When HfSTe (P2/m) is calculated with rMS-RPBEl (remark: doubtful: it includes the strain energy of another functional's geometry), the structural energy difference relative to the R-3m form is 10.96 meV atom⁻¹.
When Sb3Sn (I4/mmm) is calculated with SevenNet-0 (machine-learned potential), the structural energy difference relative to the R-3m form is 22.18 meV atom⁻¹.